Computed values

Crystal  Symmetry  Method  Bulk modulus [GPa]
Cs2NiP2S6  #14  r2SCAN+rVV10  22
Zr3AsTe3  P21/m  r2SCAN+rVV10  61
La3Pd4Ge4  #71  r2SCAN  101
Ta2PdSe4S2  #12  r2SCAN+rVV10  41
MnZn2Ga  #123  r2SCAN  90
NiNb2O6  P1  r2SCAN+U  165
Ba4MgIn3  #123  r2SCAN  21
Rb2Ti6O13  #12  r2SCAN  130
BaAlSiH  #156  r2SCAN  53
LiDyGe  P-62m  r2SCAN  65
Na2Sn(C2O4)2  C2/c  r2SCAN  27
ScZrMo2C3  #8  r2SCAN  196